DFT results

We ran r2SCAN on HSE06 geometries on the La_Hf-C_O associate in HfO2 [No. 29] (charge 0, spin 1/2, on the O site with 4 Hf at a mean 2.18 Å, about C1 symmetry, nucleus: C with 1 O at 1.41 Å, 3 Hf at 2.14 to 2.57 Å and 1 La at 2.58 Å, part of the defect and with the most spin) (remark: the electron may be partly the host's own) and found that its N↑ − N↓ in the atom's Voronoi cell is 0.593 electrons.